DFT results

compound	symmetry	theory	ΔEf [eV atom⁻¹]
NiAlSn	I4mm	DFT-r2SCAN	-0.02